With HSE06, we obtain for MgTi2O4 spinel [Fd-3m, no. 227] a density of states within about 0.4 eV of the Fermi energy of 0.339 states/eV per atom.

With GGA-PBEsol, we obtain for an isolated sheet of HgTeSe2 a calculated largest spacing between adjacent energy levels near the Fermi level of 1.670 eV and a calculated HOMO-LUMO gap of 1.670 eV.